DFT results

Ag3Ir2Ni (space group No. 12) by r2SCAN => mean distance between the iridium site and the 12 closest atoms 2.777 angstrom
FeIr3Pd3 (space group No. 8) by PBEsol (remark: not the ground state) => mean distance between the iridium site and the 12 closest atoms 2.696 angstrom